second intermediate in the aqueous cleavage of the B-O bond of B(OH)2-OSi(OH)3 (a cluster model of borosilicate glass) by HF, 1 further explicit water, etchant at 1 mol/L, associative path; at this point: adduct / B3LYP-D4/C-PCM / B-O distance (bond to the leaving group): 1.437 Å / B-F distance (new bond): 1.413 Å / angle between the new bond and the bond to the leaving group: 111 degrees